Calculated properties

I substituting for Se in BeZnSe2 (space group P-4m2) (1 in 16) was studied in HSE06 hybrid DFT, where its calculated max. energy gap near EF equals 2.925 eV and its calculated E_LUMO − E_HOMO equals 0.000 eV.
A neutral Te antisite on the Cd site (site 1 of 5) in rhombohedral Cd5Te7Zn2 (space group No. 160) (42 atoms per supercell) was studied in HISS, where its calculated max. energy gap near EF equals 1.600 eV and its calculated E_LUMO − E_HOMO equals 1.600 eV.
Within HSE06 hybrid DFT, Cs on the Rb site in orthorhombic Ag2HfRb2S4 (space group No. 21) (1 out of 8) is found to have a calculated max. energy gap near EF of 2.796 eV and a calculated E_LUMO − E_HOMO of 2.796 eV.
Ni on the Cu site in orthorhombic CaCuScSe3 (space group No. 63) (1 out of 6) was studied in HSE03 (remark: doubtful: the cell isn't fully relaxed), where its calculated max. energy gap near EF equals 1.253 eV, its calculated E_LUMO − E_HOMO equals 1.253 eV, its total magnetic moment per cell equals 1 Bohr magnetons and its maximum spin magnetic moment on a single atom equals 0.936 Bohr magnetons.
Within HSE06 hybrid DFT, orthorhombic Al3AsBP3 (space group No. 25) is found to have a calculated max. energy gap near EF of 1.336 eV and a calculated E_LUMO − E_HOMO of 1.336 eV.
Within TM, Ga substituting for Ta in B-Ta2O5 (space group C2/c) (8.33% Ga) (remark: doubtful) is found to have a calculated max. energy gap near EF of 2.238 eV. Experiment gives undoped Ta2O5 (phase not stated) a band gap of 3.9 eV.
orthorhombic AlNaP2S6 (space group No. 43) was studied in HSE06 hybrid DFT, where its calculated max. energy gap near EF equals 3.734 eV and its calculated E_LUMO − E_HOMO equals 3.734 eV.
tetragonal BiCu2LaO2Se2 (space group No. 99) was studied in HSE06 hybrid DFT, where its calculated max. energy gap near EF equals 1.030 eV and its calculated E_LUMO − E_HOMO equals 1.030 eV.
A neutral native Ca interstitial in hexagonal CaO3Pd (space group No. 182) (30 atoms per supercell) was studied in HSE06 hybrid DFT, where its calculated max. energy gap near EF equals 1.461 eV, its calculated E_LUMO − E_HOMO equals 0.000 eV, its total magnetic moment per cell equals 2 Bohr magnetons and its maximum spin magnetic moment on a single atom equals 0.419 Bohr magnetons.
A neutral Zn antisite on the Mg site in orthorhombic MgO4SnZn (space group No. 74) (28 atoms per supercell) was studied in GGA-PBEsol, where its calculated max. energy gap near EF equals 1.290 eV and its calculated E_LUMO − E_HOMO equals 1.290 eV.
Within RS-DDH, orthorhombic AuBr3Rb4 (space group No. 65) is found to have a calculated max. energy gap near EF of 5.201 eV and a calculated E_LUMO − E_HOMO of 5.201 eV.
trigonal Pb6S3Se2Te (space group No. 164) was studied in TASK, where its calculated max. energy gap near EF equals 1.298 eV and its calculated E_LUMO − E_HOMO equals 1.298 eV.